First-principles data

With PBEsol, we obtain for the band of the rock of CH3 bonded to O (6 modes per cell) at the reacting site after the step O-H* + Si(nPr)(OMe)3 → O-Si(OMe)3* + C3H8 on a-SiO2 surface at a coverage of 4.1 OH/nm² (A_cell = 1.5 nm²) (remark: not checked against measurements; one small patch, and a learned potential made the glass; the product may have lower forms; rough, from few k-points) an infrared intensity (per cell, summed over both in-plane directions) of 250 km/mol.